First-principles data

gaseous WF3, name: tungsten trifluoride / binary-encounter-Bethe (BEB) theory on G0W0 levels//ωB97X-D3(BJ) (remark: not checked against measurements; a ground state's spin is unsure) / electron-impact ionization rate constant (Maxwellian EEDF, Te = 2 eV) 2.1e-16 m³/s / electron-impact ionization rate constant (Maxwellian EEDF, Te = 3 eV) 1.5e-15 m³/s / electron-impact ionization rate constant (Maxwellian EEDF, Te = 5 eV) 9.4e-15 m³/s / electron-impact ionization rate constant (Maxwellian EEDF, Te = 10 eV) 5e-14 m³/s
gaseous ScCl2(NiPr2), name: dichloro(diisopropylamido)scandium / binary-encounter-Bethe (BEB) theory on G0W0 levels//ωB97X-D3(BJ) (remark: not checked against measurements) / electron-impact ionization rate constant (Maxwellian EEDF, Te = 2 eV) 7.4e-16 m³/s / electron-impact ionization rate constant (Maxwellian EEDF, Te = 3 eV) 6.1e-15 m³/s / electron-impact ionization rate constant (Maxwellian EEDF, Te = 5 eV) 4.1e-14 m³/s / electron-impact ionization rate constant (Maxwellian EEDF, Te = 10 eV) 2.1e-13 m³/s
gaseous Fe(CO)4(NMe3), name: tetracarbonyl(trimethylamine)iron / binary-encounter-Bethe (BEB) theory on G0W0 levels//ωB97X-D3(BJ) (remark: not checked against measurements) / electron-impact ionization rate constant (Maxwellian EEDF, Te = 2 eV) 8.8e-16 m³/s / electron-impact ionization rate constant (Maxwellian EEDF, Te = 3 eV) 5.3e-15 m³/s / electron-impact ionization rate constant (Maxwellian EEDF, Te = 5 eV) 3.1e-14 m³/s / electron-impact ionization rate constant (Maxwellian EEDF, Te = 10 eV) 1.7e-13 m³/s
gaseous SbMe2(NEt2), name: (diethylamido)dimethylantimony / binary-encounter-Bethe (BEB) theory on G0W0 levels//ωB97X-D3(BJ) (remark: not checked against measurements) / electron-impact ionization rate constant (Maxwellian EEDF, Te = 2 eV) 1e-15 m³/s / electron-impact ionization rate constant (Maxwellian EEDF, Te = 3 eV) 6.9e-15 m³/s / electron-impact ionization rate constant (Maxwellian EEDF, Te = 5 eV) 4e-14 m³/s / electron-impact ionization rate constant (Maxwellian EEDF, Te = 10 eV) 1.9e-13 m³/s
gaseous Ru(OH)3, name: trihydroxoruthenium / binary-encounter-Bethe (BEB) theory on G0W0 levels//ωB97X-D3(BJ) (remark: not checked against measurements) / electron-impact ionization rate constant (Maxwellian EEDF, Te = 2 eV) 4e-16 m³/s / electron-impact ionization rate constant (Maxwellian EEDF, Te = 3 eV) 2.9e-15 m³/s / electron-impact ionization rate constant (Maxwellian EEDF, Te = 5 eV) 1.7e-14 m³/s / electron-impact ionization rate constant (Maxwellian EEDF, Te = 10 eV) 8.5e-14 m³/s
gaseous La(tBu)Cl2, name: (tert-butyl)dichlorolanthanum / binary-encounter-Bethe (BEB) theory on G0W0 levels//ωB97X-D3(BJ) (remark: not checked against measurements) / electron-impact ionization rate constant (Maxwellian EEDF, Te = 2 eV) 9.9e-16 m³/s / electron-impact ionization rate constant (Maxwellian EEDF, Te = 3 eV) 6.9e-15 m³/s / electron-impact ionization rate constant (Maxwellian EEDF, Te = 5 eV) 4e-14 m³/s / electron-impact ionization rate constant (Maxwellian EEDF, Te = 10 eV) 1.9e-13 m³/s
gaseous RuOF2, name: difluorooxoruthenium / binary-encounter-Bethe (BEB) theory on G0W0 levels//ωB97X-D3(BJ) (remark: not checked against measurements) / electron-impact ionization rate constant (Maxwellian EEDF, Te = 2 eV) 1e-16 m³/s / electron-impact ionization rate constant (Maxwellian EEDF, Te = 3 eV) 1e-15 m³/s / electron-impact ionization rate constant (Maxwellian EEDF, Te = 5 eV) 7.7e-15 m³/s / electron-impact ionization rate constant (Maxwellian EEDF, Te = 10 eV) 4.7e-14 m³/s
gaseous Zn(GeH3)Cl, name: chloro(germyl)zinc / binary-encounter-Bethe (BEB) theory on G0W0 levels//ωB97X-D3(BJ) (remark: not checked against measurements) / electron-impact ionization rate constant (Maxwellian EEDF, Te = 2 eV) 2.9e-16 m³/s / electron-impact ionization rate constant (Maxwellian EEDF, Te = 3 eV) 2.6e-15 m³/s / electron-impact ionization rate constant (Maxwellian EEDF, Te = 5 eV) 1.7e-14 m³/s / electron-impact ionization rate constant (Maxwellian EEDF, Te = 10 eV) 8.5e-14 m³/s
gaseous CoCl2(NHMe2), name: dichloro(dimethylamine)cobalt / binary-encounter-Bethe (BEB) theory on G0W0 levels//ωB97X-D3(BJ) (remark: not checked against measurements) / electron-impact ionization rate constant (Maxwellian EEDF, Te = 2 eV) 3.8e-16 m³/s / electron-impact ionization rate constant (Maxwellian EEDF, Te = 3 eV) 3.3e-15 m³/s / electron-impact ionization rate constant (Maxwellian EEDF, Te = 5 eV) 2.2e-14 m³/s / electron-impact ionization rate constant (Maxwellian EEDF, Te = 10 eV) 1.2e-13 m³/s
gaseous AsO2(OH), name: hydroxodioxoarsenic / binary-encounter-Bethe (BEB) theory on G0W0 levels//ωB97X-D3(BJ) (remark: not checked against measurements) / electron-impact ionization rate constant (Maxwellian EEDF, Te = 2 eV) 6.8e-17 m³/s / electron-impact ionization rate constant (Maxwellian EEDF, Te = 3 eV) 8.1e-16 m³/s / electron-impact ionization rate constant (Maxwellian EEDF, Te = 5 eV) 6.9e-15 m³/s / electron-impact ionization rate constant (Maxwellian EEDF, Te = 10 eV) 4.4e-14 m³/s
gaseous Ru(chd), name: (1,3-cyclohexadiene)ruthenium / binary-encounter-Bethe (BEB) theory on G0W0 levels//ωB97X-D3(BJ) (remark: not checked against measurements) / electron-impact ionization rate constant (Maxwellian EEDF, Te = 2 eV) 2.8e-15 m³/s / electron-impact ionization rate constant (Maxwellian EEDF, Te = 3 eV) 1.4e-14 m³/s / electron-impact ionization rate constant (Maxwellian EEDF, Te = 5 eV) 5.8e-14 m³/s / electron-impact ionization rate constant (Maxwellian EEDF, Te = 10 eV) 2.3e-13 m³/s
gaseous ZrH3(SH), name: trihydrido(sulfanyl)zirconium / binary-encounter-Bethe (BEB) theory on G0W0 levels//ωB97X-D3(BJ) (remark: not checked against measurements) / electron-impact ionization rate constant (Maxwellian EEDF, Te = 2 eV) 3.8e-16 m³/s / electron-impact ionization rate constant (Maxwellian EEDF, Te = 3 eV) 3.1e-15 m³/s / electron-impact ionization rate constant (Maxwellian EEDF, Te = 5 eV) 1.9e-14 m³/s / electron-impact ionization rate constant (Maxwellian EEDF, Te = 10 eV) 9e-14 m³/s
gaseous Co(SiH3)(CO)3, name: tricarbonyl(silyl)cobalt / binary-encounter-Bethe (BEB) theory on G0W0 levels//ωB97X-D3(BJ) (remark: not checked against measurements) / electron-impact ionization rate constant (Maxwellian EEDF, Te = 2 eV) 4.9e-16 m³/s / electron-impact ionization rate constant (Maxwellian EEDF, Te = 3 eV) 3.3e-15 m³/s / electron-impact ionization rate constant (Maxwellian EEDF, Te = 5 eV) 2e-14 m³/s / electron-impact ionization rate constant (Maxwellian EEDF, Te = 10 eV) 1e-13 m³/s
gaseous Hmmp, name: 1-methoxy-2-methyl-2-propanol / binary-encounter-Bethe (BEB) theory on G0W0 levels//ωB97X-D3(BJ) (remark: not checked against measurements) / electron-impact ionization rate constant (Maxwellian EEDF, Te = 2 eV) 2.5e-16 m³/s / electron-impact ionization rate constant (Maxwellian EEDF, Te = 3 eV) 2.5e-15 m³/s / electron-impact ionization rate constant (Maxwellian EEDF, Te = 5 eV) 1.9e-14 m³/s / electron-impact ionization rate constant (Maxwellian EEDF, Te = 10 eV) 1.1e-13 m³/s
gaseous In(hmds), name: (bis(trimethylsilyl)amido)indium / binary-encounter-Bethe (BEB) theory on G0W0 levels//ωB97X-D3(BJ) (remark: not checked against measurements) / electron-impact ionization rate constant (Maxwellian EEDF, Te = 2 eV) 1.1e-15 m³/s / electron-impact ionization rate constant (Maxwellian EEDF, Te = 3 eV) 8.3e-15 m³/s / electron-impact ionization rate constant (Maxwellian EEDF, Te = 5 eV) 5e-14 m³/s / electron-impact ionization rate constant (Maxwellian EEDF, Te = 10 eV) 2.5e-13 m³/s
gaseous AlCl2(iPr-amd), name: dichloro(N,N'-diisopropylacetamidinato)aluminium / binary-encounter-Bethe (BEB) theory on G0W0 levels//ωB97X-D3(BJ) (remark: not checked against measurements) / electron-impact ionization rate constant (Maxwellian EEDF, Te = 2 eV) 7.4e-16 m³/s / electron-impact ionization rate constant (Maxwellian EEDF, Te = 3 eV) 6.5e-15 m³/s / electron-impact ionization rate constant (Maxwellian EEDF, Te = 5 eV) 4.5e-14 m³/s / electron-impact ionization rate constant (Maxwellian EEDF, Te = 10 eV) 2.4e-13 m³/s